Computed values

InAlSe₃ (Cmc2₁), neutral Se on the Al site, 30-atom cell, from the pure elements by N12 (remark: doubtful: it includes the strain energy of another functional's geometry) -> defect formation enthalpy ΔH_f 3.1 eV
Mg3Ag4Al (R-3m), neutral Mg-on-Ag antisite (8-fold site), 32-atom cell, from the pure elements by PET-MAD-S 1.6 (machine-learned potential) -> defect formation enthalpy ΔH_f 0.6 eV
Gd₆MoO₁₂ (R3̄), O-site N (next to 4 Gd), 4.17% N by DFT-PBEsol (remark: doubtful) -> net spin magnetic moment per cell 83 μB, largest atomic spin magnetic moment 6.833 μB
Fe3As (P63/mmc), (10-10) surface, 8.7 Å film by optB86b-vdW -> total magnetic moment per atom 1.7 μB per atom
CuPtSb (F4̄3m), neutral vacancy on the Pt sublattice, 24-atom cell by r2SCAN+SOC -> electronic DOS in a window of about ±0.4 eV centered on the Fermi energy 0.473 states/eV per atom
NaHCl₂ (Pnnm) by DFT (r2SCAN) -> electron effective mass m* 0.42 m₀
Na₅H₄F(100) (C2/m), 9.7 Å film by optB88-vdW -> E_vac − E_VBM 3.8 eV
TaRhAl₂(110) (P4/mmm), 12.4 Å film by DFT-PBEsol -> work function Φ 4.5 eV
Rh₄Pd (Immm) by HSEsol -> computed E_g 0.0 eV
GaAl₃N₃Sb, 2D sheet by DFT (r2SCAN) -> lattice parameter a 3.103 Å, thickness d from the bottommost to the topmost atom 10.33 Å
HfTi₂Al₂(100) (P4/mbm), 14.7 Å film by optB88-vdW -> electronic DOS in a window of about ±0.2 eV centered on the Fermi energy 1.152 states/eV per atom
Cr₂Pt₆B (Fm3̄m) by DFT (r2SCAN) -> volume per atom 14 Å^3/atom
CaGeSeO₆ (P312) by DFT (r2SCAN) -> electron effective mass m* 0.58 m₀
LaNi₆Cu₆ (C2/m), Ni-site Co (12-fold site), 1 in 12 by DFT (LDA) (remark: doubtful) -> net spin magnetic moment per cell 1.304 μB
La₂C₂N₄O (C2/c), O-site Br, 1 in 6 by vdW-DF-C09 (remark: doubtful: it includes the strain energy of another functional's geometry) -> energy of substitution 5.6 eV
Fe₄Rh₅Zn(101) (P4/mmm), 11.6 Å film by HISS -> work function Φ 3.7 eV